Computed values

CaRu2SnO6 (R32, rhombohedral) was studied in PBE, where its enthalpy of formation equals -1.39 eV/atom. Within HSE06@PBE, Sn3SiO8 (R-3, rhombohedral) (biaxially strained by +1.6% in the (0001) plane) is found to have a calculated electronic band gap of 2.67 eV. Within PBE+D3(BJ), SbBr3 (C2/m) (-1.6% uniaxial strain along [100]) is found to have a calculated electronic band gap of 2.17 eV. FeNiO2 (P3m1) was studied in PBE (remark: doubtful), where its average DOS within approximately ±0.4 eV of the Fermi level equals 0.960 states/eV per atom.